r2SCAN+rVV10 gives the etch step (*O)SiF3 + CF2(g) → SiF3-CF2-*O (CF2 inserting into the Si-O back bond; once the site has reacted with 2 HF) on SiO2(101) surface in the α-cristobalite phase with a silanol number of 4.9 OH/nm² (single silanols) (1.63 nm² cell) an outward dipole moment of the cell with the products adsorbed, relative to the unreacted surface of 0.14 e Å.
r2SCAN+rVV10 predicts that the reaction CH2CH(CH3)2* → H* + CH2C(CH3)2(g) (β-hydride elimination; the group's β H atom goes to the Si atom that bore the alkyl) at the two atoms of one dimer (Si-CH2CH(CH3)2 and Si-H) on otherwise H-covered Si(001)-2×1 (2.36 nm² cell) has a μz(TS) − μz(initial surface) per cell with z pointing out of the surface of 0.48 e Å, a Hirshfeld atomic charge q of the Si reaction center at the transition state of 0.11 e, a Hirshfeld atomic charge q of the H reaction center at the transition state of -0.11 e and an outward dipole of the supercell after the reaction and removal of any gaseous by-product, minus that of the pre-reaction surface of -0.16 e Å.
r2SCAN+rVV10 predicts that the etch step (*Ge)2(*GeH)Si(OH) + HF(g) → (*Ge)2(*GeH)SiF + H2O(g) (HF replacing OH) on Si0.5Ge0.5(100) with each Si–Ge dimer capped by OH at Si and H at Ge, alternating sides along the row (at the Si that starts bonded to O at 1.66, Ge at 2.39, Ge at 2.39 and Ge at 2.46 Å, whose 1.66 Å bond breaks, 1.22 nm² cell) (remark: one random arrangement of the alloy) has a change in the slab's outward dipole per simulation cell on going from the unreacted surface to the saddle point of 0.12 e Å, a Hirshfeld atomic charge q(Si) of the reacting atom at the TS of 0.18 e, a Hirshfeld atomic charge q(O) of the reacting atom at the TS of -0.16 e, a Hirshfeld atomic charge q(F) of the reacting atom at the TS of -0.25 e, a Hirshfeld atomic charge q(H) of the reacting atom at the TS of 0.14 e and a Δμ⊥ per cell (outward positive, post-step minus pre-step surface, any gas product gone) of -0.16 e Å.
r2SCAN+rVV10 gives the etch step (*N)2(*NH)Si(OCH3) + H2O(g) → (*N)2Si(OCH3)(OH)···*NH2 (H2O adding across the Si-N back bond (to *NH)) on NH2/NH-terminated β-Si3N4(0001) (6.0 NH2/nm², 6.0 NH/nm²) (1.50 nm² cell) an outward dipole moment of the cell with the products adsorbed, relative to the unreacted surface of -0.08 e Å.